{"compound": "triclinic K2AsHF6", "space_group": "P1, no. 1", "method": "DFT (r2SCAN)", "H 1s orbital occupancy per atom": 0.3, "occupied H 1s band center relative to the valence band maximum [eV]": -6.20, "F 2p orbital occupancy per atom": 5.6, "occupied F 2p band center relative to the valence band maximum [eV]": -3.02}
{"compound": "orthorhombic PrCo2In", "space_group": "Pmma, no. 51", "method": "DFT (r2SCAN)", "Pr 5d orbital occupancy per atom": 2.4, "normalized first moment of the occupied Pr 5d projected density of states about EF [eV]": -2.26, "Co 3d orbital occupancy per atom": 7.7, "normalized first moment of the occupied Co 3d projected density of states about EF [eV]": -2.82, "In 5s orbital occupancy per atom": 1.2, "normalized first moment of the occupied In 5s projected density of states about EF [eV]": -5.96}
{"compound": "monoclinic Na2CaHfSe4", "space_group": "P2/m, no. 10", "method": "DFT (r2SCAN)", "Hf 5d orbital occupancy per atom": 2.5, "Se 4p orbital occupancy per atom": 5.0, "occupied Se 4p band center relative to the valence band maximum [eV]": -2.04}
{"compound": "orthorhombic BaBiO3", "space_group": "Imma, no. 74", "method": "DFT (r2SCAN)", "Ba 5p orbital occupancy per atom": 5.9, "normalized first moment of the occupied Ba 5p projected density of states about EF [eV]": -12.34, "Bi 6s orbital occupancy per atom": 1.4, "normalized first moment of the occupied Bi 6s projected density of states about EF [eV]": -9.06, "Bi 6p orbital occupancy per atom": 1.2, "normalized first moment of the occupied Bi 6p projected density of states about EF [eV]": -5.07}
{"compound": "C2H2AgClN2S2", "space_group": "P212121", "method": "r²SCAN+rVV10", "Ag 4d orbital occupancy per atom": 9.9, "occupied Ag 4d band center relative to the valence band maximum [eV]": -2.35, "C 2p orbital occupancy per atom": 2.4, "occupied C 2p band center relative to the valence band maximum [eV]": -5.96, "N 2p orbital occupancy per atom": 3.3, "occupied N 2p band center relative to the valence band maximum [eV]": -6.23}
{"compound": "triclinic C16H24N6O22", "space_group": "P-1, no. 2", "method": "r²SCAN+rVV10", "N 2p orbital occupancy per atom": 3.5, "occupied N 2p band center relative to the valence band maximum [eV]": -5.35}
{"compound": "tetragonal GdCuSb2", "space_group": "P4/nmm, no. 129", "method": "DFT (r2SCAN)", "Sb 5s orbital occupancy per atom": 1.6, "normalized first moment of the occupied Sb 5s projected density of states about EF [eV]": -9.61, "Sb 5p orbital occupancy per atom": 3.6, "normalized first moment of the occupied Sb 5p projected density of states about EF [eV]": -3.12}
{"compound": "NiSi64", "space_group": "R-3m", "method": "DFT (r2SCAN)", "Ni 3d orbital occupancy per atom": 9.1, "occupied Ni 3d band center relative to the valence band maximum [eV]": -1.80, "Si 3p orbital occupancy per atom": 2.8, "occupied Si 3p band center relative to the valence band maximum [eV]": -3.88}
{"compound": "triclinic KHg2MnCl8", "space_group": "P-1, no. 2", "method": "r²SCAN+U+rVV10", "K 3p orbital occupancy per atom": 6.0, "occupied K 3p band center relative to the valence band maximum [eV]": -11.78, "Hg 5d orbital occupancy per atom": 10, "occupied Hg 5d band center relative to the valence band maximum [eV]": -5.33, "Mn 3d orbital occupancy per atom": 5.1, "occupied Mn 3d band center relative to the valence band maximum [eV]": -3.53}
{"compound": "trigonal Hf2Pd4ZnAl", "space_group": "P-3m1, no. 164", "method": "DFT (r2SCAN)", "Hf 5d orbital occupancy per atom": 2.8, "normalized first moment of the occupied Hf 5d projected density of states about EF [eV]": -2.69, "Pd 4d orbital occupancy per atom": 9.3, "normalized first moment of the occupied Pd 4d projected density of states about EF [eV]": -3.87, "Zn 3d orbital occupancy per atom": 10, "normalized first moment of the occupied Zn 3d projected density of states about EF [eV]": -7.41}
{"compound": "triclinic Cs4Pd(PO4)2", "space_group": "P-1, no. 2", "method": "DFT (r2SCAN)", "Cs 5p orbital occupancy per atom": 5.9, "occupied Cs 5p band center relative to the valence band maximum [eV]": -7.28, "Pd 4d orbital occupancy per atom": 8.6, "occupied Pd 4d band center relative to the valence band maximum [eV]": -1.57, "P 3p orbital occupancy per atom": 1.1, "occupied P 3p band center relative to the valence band maximum [eV]": -5.14}
{"compound": "monoclinic Sc6RhAl3", "space_group": "P2_1/m, no. 11", "method": "DFT (r2SCAN)", "Sc 3d orbital occupancy per atom": 1.9, "normalized first moment of the occupied Sc 3d projected density of states about EF [eV]": -1.61, "Rh 4d orbital occupancy per atom": 8.4, "normalized first moment of the occupied Rh 4d projected density of states about EF [eV]": -2.94, "Al 3p orbital occupancy per atom": 2.6, "normalized first moment of the occupied Al 3p projected density of states about EF [eV]": -2.32}
{"compound": "tetragonal BaPtSn2Si", "space_group": "I4mm, no. 107", "method": "DFT (r2SCAN)", "Sn 5p orbital occupancy per atom": 2.8, "normalized first moment of the occupied Sn 5p projected density of states about EF [eV]": -3.30, "Si 3p orbital occupancy per atom": 3.0, "normalized first moment of the occupied Si 3p projected density of states about EF [eV]": -3.11}
{"compound": "hexagonal CsMgBr3", "space_group": "P6_3/mmc, no. 194", "method": "r²SCAN+rVV10", "Cs 5p orbital occupancy per atom": 6.0, "occupied Cs 5p band center relative to the valence band maximum [eV]": -6.62, "Br 4p orbital occupancy per atom": 5.7, "occupied Br 4p band center relative to the valence band maximum [eV]": -1.35}
{"compound": "C32H20Cl4Cu2N2O8", "space_group": "C2/m", "method": "r²SCAN+rVV10", "C 2p orbital occupancy per atom": 2.6, "occupied C 2p band center relative to the valence band maximum [eV]": -5.43, "O 2p orbital occupancy per atom": 4.7, "occupied O 2p band center relative to the valence band maximum [eV]": -4.31, "Cl 3p orbital occupancy per atom": 5.1, "occupied Cl 3p band center relative to the valence band maximum [eV]": -3.83}
{"compound": "hexagonal Hf3Zr3FeSn2", "space_group": "P-62m, no. 189", "method": "DFT (r2SCAN)", "Hf 5d orbital occupancy per atom": 3.1, "normalized first moment of the occupied Hf 5d projected density of states about EF [eV]": -1.64, "Zr 4d orbital occupancy per atom": 3.1, "normalized first moment of the occupied Zr 4d projected density of states about EF [eV]": -1.65, "Fe 3d orbital occupancy per atom": 6.8, "normalized first moment of the occupied Fe 3d projected density of states about EF [eV]": -2.09}